Calculated properties

r2SCAN predicts that H_i in a-InGaZnO4 (quench rate 270 K/ps) (charge -1, with H bonded to Zn at 1.74 Å, In at 1.98 Å, Zn at 2.10 Å, and 2.43 Å from the nearest O) (remark: a learned potential made the glass; this method's wavenumbers just missed their lab check) has a highest hydrogen mode frequency, harmonic of 1241 cm^-1 and a net atomic charge of H from Bader analysis of -0.46 e.